Q: What does rev-vdW-DF2 give for GaAl$_4$BAs$_6$ (Cm) (remark: doubtful: it includes the strain energy of another functional's geometry)?
A: The energy of mixing ΔE$_{mix}$ (reference states: GaAl$_5$As$_6$ and GaB$_5$As$_6$, both in space group Cm) is 70.90 meV/atom.